ZrSiO₄ (amorphous), reaction Zr-O + NH3 → Zr-NH2 + H-O of one molecule with one Zr-O bond, state: before adding the molecule, site: one bond picked for low ETS, r = 1.98 Å, attacked Zr coordination: 6 O, leaving O coordination: 2 Zr at 103° to the bond | r2SCAN+rVV10 (remark: a learned potential made the glass) | Bader charge of the attacked Zr 2.68 e | Bader charge of the leaving O -1.16 e